{"compound": "amorphous SiO2 with 4.1×10¹⁴ OH/cm²", "system": "reaction [C2F3O2]* + HfCl4 → Cl* + [C2F3O2]HfCl3 at a full inhibitor layer of CF3COOH (bound by CF3COOH + OH* → C2O2F3* + H2O; 3.4 per nm²), 1.45 nm² periodic slab model", "method": "rev-vdW-DF2//r²SCAN+rVV10", "remark": "not checked against measurements; an unconfirmed saddle; one patch of a glass that a learned potential made; the slab has a lower form", "apparent barrier (transition state vs. separated reactants) [eV]": 0.69, "barrier height measured from the adsorbed state [eV]": 1.22}
{"compound": "gaseous BH2(vinyl)⁻", "system": "doublet, anion of: vinylborane", "method": "ωB97X-D3(BJ)", "distance from the boron centre to a ligand hydrogen atom [angstrom]": 1.221, "distance from the boron centre to a ligand carbon atom [angstrom]": 1.508, "angle C-B-H [°]": 121, "θ(H–B–H) [°]": 118}
{"compound": "HfNiP", "space_group": "Pnma", "system": "r2SCAN structure, axes b < a < c", "method": "LAK", "resistivity–mean free path product for transport along a, constant-λ approximation [×10⁻¹⁶ Ω m²]": 14.9, "b-axis ρ₀λ figure of merit in the constant-mean-free-path approximation [×10⁻¹⁶ Ω m²]": 28.5, "ρλ along the c axis at constant λ [×10⁻¹⁶ Ω m²]": 23.1, "ρ0λ from the directionally averaged conductivity in the constant-mean-free-path approximation [×10⁻¹⁶ Ω m²]": 20.6}
{"compound": "t-HfO2 (112) slab in vacuum (P42/nmc, 8 cation layers)", "system": "2 adsorbed H2O per face per 36 Å² surface unit cell, indices based on a 3.6 × 3.6 × 5.2 Å unit cell", "method": "LDA on r²SCAN+rVV10 geometries", "remark": "not checked against measurements; it may have no barrier to the lower form; sensitive to the arrangement of H; only metastable", "magnitude of the vacuum-level offset between the two faces [eV]": 0.00}